Task: estimate the MEAM (force field) result for a (100)-oriented surface of Cu5Pd (space group C2/m) (d_slab = 6.3 Å).
Answer: E_surf 1.02 J/m^2

Q: What does PET-OMat-S (machine-learned potential) give for a (110)-oriented surface of RuNi (space group P4/mmm) (d_slab = 9.0 Å)?
A: The E_surf is 2.45 J/m^2.

Q: What does DFT-PBE give for a (11-20)-oriented surface of ordered AlP0.5Sb0.5 (space group R3m) (d_slab = 10.3 Å) (remark: doubtful: it includes the strain energy of another functional's geometry)?
A: The E_surf is 0.58 J/m^2.

Q: What does SevenNet-l3i5 (machine-learned potential) give for a (11-20)-oriented surface of 4H-zinc monosulfide (d_slab = 5.7 Å)?
A: The E_surf is 0.44 J/m^2.

Task: estimate the DFT-PBEsol result for a (10-10)-oriented surface of Bi2YLi3 (space group P-3m1) (d_slab = 16.1 Å) (remark: doubtful: it includes the strain energy of another functional's geometry).
Answer: E_surf 0.89 J/m^2

Task: estimate the DFT (LDA) result for a (11-20)-oriented surface of Pb3SSeTe (space group P3m1) (d_slab = 4.3 Å).
Answer: E_surf 0.34 J/m^2

Q: What does DFT-PBE give for the (110) surface of beta-LiPb (space group Pm-3m) (22.7 Å film)?
A: The E_surf is 0.48 J/m^2.

Task: estimate the DFT-PBE result for a (11-20)-oriented surface of WC-type tantalum(IV) carbide (d_slab = 6.1 Å).
Answer: E_surf 2.49 J/m^2
Experimentally, TaC (phase not stated) has a mean surface energy of 1.29 J/m² (1373 K).

Q: What does DFT (LDA) give for a (11-20)-oriented surface of AuPd (space group R-3m) (d_slab = 7.0 Å)?
A: The E_surf is 1.82 J/m^2.

Task: estimate the RPBE result for a (010)-oriented surface of FeCo (space group Cmmm) (d_slab = 12.0 Å) (remark: doubtful: it includes the strain energy of another functional's geometry).
Answer: E_surf 2.25 J/m^2

Q: What does PET-OMAD-S (machine-learned potential) give for a (11-20)-oriented surface of Al2GaSb3 (space group P3m1) (d_slab = 6.6 Å)?
A: The E_surf is 0.59 J/m^2.

Q: What does DFT (LDA) give for a (110)-oriented surface of fcc cobalt metal (d_slab = 5.0 Å) (remark: doubtful: it includes the strain energy of another functional's geometry)?
A: The E_surf is 3.03 J/m^2.
When Co (Fm-3m) is measured, the mean surface energy is 2.282 J/m² (high temperature, near melting point).

Task: estimate the r2SCAN+rVV10 result for a (11-20)-oriented surface of ordered Mg0.5Zn0.5O (space group P3m1) (d_slab = 6.6 Å) (remark: doubtful: it includes the strain energy of another functional's geometry).
Answer: E_surf 1.42 J/m^2

Task: estimate the PET-OMAD-S (machine-learned potential) result for a (001)-oriented surface of InSc2N3 (space group Immm) (d_slab = 14.5 Å).
Answer: E_surf 2.72 J/m^2

Q: What does DFT-PBEsol give for the (11-20) surface of GaSbP6 (space group R3m) (7.3 Å film)?
A: The E_surf is 0.48 J/m^2.

Q: What does AM05 give for a (11-20)-oriented surface of Al2GaP3 (space group P3m1) (d_slab = 7.8 Å) (remark: doubtful: it includes the strain energy of another functional's geometry)?
A: The E_surf is 0.91 J/m^2.